{"formula": "clean (0001) surface of β-Si3N4", "case": "Si atom (bonded to 3 Cl and Si, and to N of the surface; one of 2 alike) of intact adsorbed Si2Cl6, adsorbate coverage of 0.67 per nm²", "xc": "r2SCAN ΔSCF on r2SCAN+rVV10 geometries", "remark": "its lab check passed, but had no case like this; the surface is metastable, as it has a lower form; partly dissociated, with a bond stretched by over 18%; at best metastable, as a reacted form is lower", "Si 2p3/2 core-level binding energy (CLBE, from the surface's pre-adsorption vacuum level, aligned to one measured peak) [eV]": 107.72, "Si 2p3/2 binding energy shift relative to the substrate peak [eV]": 0.91, "initial-state term of ΔEB(Si 2p3/2) relative to the substrate line [eV]": 1.35, "final-state component of the Si 2p3/2 CLS (referenced to the substrate line) [eV]": -0.44}